First-principles data

CHGNet 0.3.0 (machine-learned potential) predicts that Ru1 W7 in Im-3m (-0.8% uniaxial strain parallel to [111]) has a volume of 16 Å³/atom.
DFT (PBE) gives Hg4 S4 Se1 Sn2 Te1 in Amm2 (remark: doubtful) a density of states within about 0.4 eV of the Fermi level of 0.282 states/eV per atom.